DFT results

GaInAsSb (space group I2_12_12_1, No. 24), neutral indium antisite on the antimony site (In(Sb)), 32-atom supercell; DFT (PBEsol); average outward breathing displacement of the defect's nearest neighbours: -0.004 angstrom; largest displacement of a host atom: 0.127 angstrom
IrMo3Ta4 (space group Pmmm, No. 47); hybrid DFT (HSE06) (remark: doubtful: the average over energy may be far from the value at the Fermi level itself, and can even change the other way); DOS near E_F (about ±0.4 eV): 0.431 states/eV per atom
SnIr2U2(1 0 0) surface (space group P4/mbm, No. 127), d_slab = 3.8 Å; rVV10 (remark: doubtful); E_surf: 1.75 J/m^2
MgHf4Zr5 (space group P4/mmm), (101) surface, 9.3 Å film; MACE-MPA-0 (machine-learned potential); E_surf: 1.61 J/m^2
SnZr3O8 (space group P-43m, No. 215), indium at the zirconium position (In(Zr)), sublattice concentration 1/12; LMBJ; net spin magnetisation per cell: 1 Bohr magnetons; highest spin magnetic moment among all atomic sites: 0.065 Bohr magnetons
AcCuF6 (space group R-3m), (11-20) surface, 10.7 Å film; vdW-DF2 (remark: doubtful: it includes the strain energy of another functional's geometry); E_surf: 0.45 J/m^2
MoWAs2Br2 (space group P3m1, No. 156); r2SCAN+D3(BJ); lattice constant a: 3.277 angstrom; cell parameter along the c axis: 13.18 angstrom
RbZnI3 (space group C2/m), (001) surface, 5.8 Å film; HSEsol; ionization potential (IP): 6.76 eV
InPt2Ti2Sb (space group I-42d, No. 122); hybrid DFT (HSE06); volume per atom: 19.5 A^3/atom
Hf2Eu2O7 (space group Fd-3m, No. 227), nitrogen at the oxygen position (N(O)) (next to 4 Eu), sublattice concentration 1/28; DFT (PBEsol); lattice constant a: 10.52 angstrom; doped-site bond distance d_avg, averaged over the 4 nearest neighbours: 2.278 angstrom; change in cell volume per atom: 0.019 %
Fe2La3N3P2 (space group I4/mmm, No. 139); DFT (r2SCAN); E_form: -1.26 eV per atom
Ru5Nb2Ti3 (space group P2/m, No. 10); PET-OMAD-S (machine-learned potential); volume per atom: 14.7 A^3/atom
TiBaO3(0 0 1) surface (space group C2/m, No. 12), d_slab = 12.1 Å; hybrid DFT (HSE06); computed minimum direct band gap: 5.204 eV [experimental value: bulk TiBaO3 (P4mm): smallest direct gap = 3.05 eV (298 K, optical absorption)]
SnRh2Sc (space group P4/mmm, No. 123); MACE-MPA-0 (machine-learned potential); elastic stiffness c44: 57.72 GPa; Poisson's ratio (Voigt–Reuss–Hill average): 0.340; longitudinal wave velocity of the polycrystalline aggregate: 4.901 km s⁻¹; transverse wave speed c_T in a polycrystalline solid: 2.412 km s⁻¹; θ_D from elastic constants: 315.5 K
SrLa2Bi9 (space group P4/mmm); DFT (r2SCAN); DOS near E_F (about ±0.4 eV): 0.546 states/eV per atom
ZnPd4Sc2Y (space group R-3m, No. 166), indium at the zinc position (In(Zn)), sublattice concentration 1/4; optB88-vdW (remark: doubtful: it includes the strain energy of another functional's geometry); substitution energy E_sub: -0.03 eV